Computed values

[rev-vdW-DF2//r2SCAN+rVV10] bare Mo(110), reaction [C4H9O3P]H* + MoO2Cl2 → [C4H9O3P]MoOCl2(OH)* at a full inhibitor layer of butylphosphonic acid (bound by BuPO3H2 → PC4H10O3* + ½ H2; 5.9 per nm²), 1.54 nm² cell (remark: not checked against measurements): reaction energy with the products still adsorbed, referenced to the separated reactants = -0.36 eV
[r2SCAN+rVV10//rev-vdW-DF2] dissociation step *RuO(C6H6) → *RuO + *C6H6 on the (10-15) facet of Ru (remark: this method puts whole depositions too far uphill; a bond is so stretched that an adsorbate may be little more than its pieces): reaction energy at infinite separation of the adsorbed species = -0.38 eV